Calculated properties

CaIr₁₂B₆ (R3̄m, rhombohedral); r2SCAN; real part of the relative permittivity at 633 nm: 2.7; imaginary permittivity ε″ at 633 nm: 28
Er₃Pt₄ (R3̄, rhombohedral); r2SCAN; real part of the relative permittivity at 633 nm: -1.2; imaginary permittivity ε″ at 633 nm: 20
MgPd4Zn2Sn (P4/mmm); r2SCAN; real part of the relative permittivity at 633 nm: -7.6; imaginary permittivity ε″ at 633 nm: 4.9
Rh₂AgGa₂ (P4/mbm, tetragonal); r2SCAN; real part of the relative permittivity at 633 nm: -8.4; imaginary permittivity ε″ at 633 nm: 13
Ni₅Ir₄Si₄ (I4/m, tetragonal); r2SCAN; real part of the relative permittivity at 633 nm: -4.1; imaginary permittivity ε″ at 633 nm: 22
Mg₃Zr₂ (R3̄m, rhombohedral); r2SCAN; real part of the relative permittivity at 633 nm: -20; imaginary permittivity ε″ at 633 nm: 22
scandium digermanide (I4₁/amd, tetragonal); r2SCAN; real part of the relative permittivity at 633 nm: -4.2; imaginary permittivity ε″ at 633 nm: 19
Sc6BiP4 (Cmcm); r2SCAN; real part of the relative permittivity at 633 nm: 12; imaginary permittivity ε″ at 633 nm: 13
SrSnSi (C2/m, monoclinic); r2SCAN; real part of the relative permittivity at 633 nm: 21; imaginary permittivity ε″ at 633 nm: 18
TaRhIrPd (Pmmm, orthorhombic); r2SCAN; real part of the relative permittivity at 633 nm: 23; imaginary permittivity ε″ at 633 nm: 34
Sc₂MgSn₃ (C2/c, monoclinic); r2SCAN; real part of the relative permittivity at 633 nm: 0.68; imaginary permittivity ε″ at 633 nm: 30
AgCuIn₂Se₄ (I4̄2m, tetragonal); r2SCAN+rVV10; real part of the relative permittivity at 633 nm: 7.3; imaginary permittivity ε″ at 633 nm: 5.3
CaScPd2 (P4/mmm); r2SCAN; real part of the relative permittivity at 633 nm: -7.2; imaginary permittivity ε″ at 633 nm: 6.7
Mg2RuZn6 (C2/m); r2SCAN; real part of the relative permittivity at 633 nm: -4.8; imaginary permittivity ε″ at 633 nm: 26
TaNi₂Pt (I4̄m2, tetragonal); r2SCAN; real part of the relative permittivity at 633 nm: 20; imaginary permittivity ε″ at 633 nm: 25
Au4ZnIn2Sn3 (P3m1); r2SCAN; real part of the relative permittivity at 633 nm: -22; imaginary permittivity ε″ at 633 nm: 28
CaMgAu2Al (I-4m2); r2SCAN; real part of the relative permittivity at 633 nm: -18; imaginary permittivity ε″ at 633 nm: 9.2
HfZrN2 (P63/mmc); r2SCAN; real part of the relative permittivity at 633 nm: -0.86; imaginary permittivity ε″ at 633 nm: 35
Ca₆Au₅As (Immm, orthorhombic); r2SCAN; real part of the relative permittivity at 633 nm: -4.3; imaginary permittivity ε″ at 633 nm: 11
Fe₃Al₄ (I4/mmm, tetragonal); r2SCAN; real part of the relative permittivity at 633 nm: 10; imaginary permittivity ε″ at 633 nm: 20
W₄Mo₄Cr (Fmmm, orthorhombic); r2SCAN; real part of the relative permittivity at 633 nm: 3.4; imaginary permittivity ε″ at 633 nm: 28
1T-VSe2 (P-3m1); r2SCAN+rVV10; real part of the relative permittivity at 633 nm: 4.0; imaginary permittivity ε″ at 633 nm: 16
CaMg2Au2Al2 (R-3m); r2SCAN; real part of the relative permittivity at 633 nm: -6.1; imaginary permittivity ε″ at 633 nm: 6.8
Au₄Ga₃Sn₃ (P3m1, trigonal); r2SCAN; real part of the relative permittivity at 633 nm: -24; imaginary permittivity ε″ at 633 nm: 31
SrCa₂YSe₄ (P2/m, monoclinic); r2SCAN+rVV10; real part of the relative permittivity at 633 nm: 2.7; imaginary permittivity ε″ at 633 nm: 0.79
PdPt₄Au₂ (Cmmm, orthorhombic); r2SCAN; real part of the relative permittivity at 633 nm: -17; imaginary permittivity ε″ at 633 nm: 20
Ag₄Zn₄In (I4/mmm, tetragonal); r2SCAN; real part of the relative permittivity at 633 nm: -20; imaginary permittivity ε″ at 633 nm: 13
ordered ScTe₀.₂Se₀.₈ (Immm, orthorhombic); r2SCAN; real part of the relative permittivity at 633 nm: -3.3; imaginary permittivity ε″ at 633 nm: 2.8
Ba₂Pt₄Ga₃Sn (P4̄m2, tetragonal); r2SCAN; real part of the relative permittivity at 633 nm: -11; imaginary permittivity ε″ at 633 nm: 16
BiP (C2/m); r2SCAN+rVV10; real part of the relative permittivity at 633 nm: 8.5; imaginary permittivity ε″ at 633 nm: 19
Zr₂Pd₃ (I4/mmm, tetragonal); r2SCAN; real part of the relative permittivity at 633 nm: 2.6; imaginary permittivity ε″ at 633 nm: 9.6
Eu₂Ta₂O₇ (Cmcm, orthorhombic); r2SCAN; real part of the relative permittivity at 633 nm: 3.6; imaginary permittivity ε″ at 633 nm: 1.4